- InGaP2 in P-4m2, Si-for-Ga substitution (site 3 of 3), 1 in 8: MACE-MPA-0 (machine-learned potential) substitutional energy 0.95 eV
- SrCa3Zn2 in P4mm, Cu-for-Zn substitution (next to 4 Ca and 4 Sr), 1 in 8: r²SCAN+D3(BJ)-ATM+SOC substitutional energy 0.59 eV
- Mg2NiBr6 in C2/m, Cl substituting for Br (next to 2 Mg and 1 Ni), 1 in 18: DFT (LDA) (remark: doubtful: it includes the strain energy of another functional's geometry) substitutional energy -0.28 eV
- ScIn2AlN4 in P2/m, C substituting for N (next to 2 Al, 3 In and 1 Sc), 1 in 16: DFT-PBEsol substitutional energy 3.36 eV
- Sb4Te3 in R-3m, P-for-Te substitution (3-fold site), 1 in 12: r²SCAN+D3(BJ) substitutional energy 0.54 eV
- Ti4CuAl5 in P3m1, Zn-for-Al substitution (site 4 of 5), 1 in 20: DFT-r2SCAN substitutional energy 0.49 eV
- fluorite-type PtAl2 in Fm-3m, Zn-for-Pt substitution, 1 in 8: DFT-PBEsol substitutional energy 2.43 eV
- C15 TiCo2, Na-for-Ti substitution, 1 in 8: BEEF-vdW substitutional energy 2.80 eV
- Hf2TlC in P63/mmc, B substituting for C, 1 in 8: mBEEF (remark: doubtful: it includes the strain energy of another functional's geometry) substitutional energy 1.11 eV
- Sc3SiC in Pm-3m, Al-for-Si substitution, 1 in 7: DFT-HSE06 substitutional energy 0.11 eV
- GaAl3B2P6 in C2, C substituting for P (next to 2 Al and 2 B), 1 in 18: DFT (LDA) (remark: doubtful: it includes the strain energy of another functional's geometry) substitutional energy 2.40 eV
- AlB2N3 in Pm, Sb-for-N substitution (site 4 of 6), 1 in 36: rev-vdW-DF2 (remark: doubtful: it includes the strain energy of another functional's geometry) substitutional energy 9.89 eV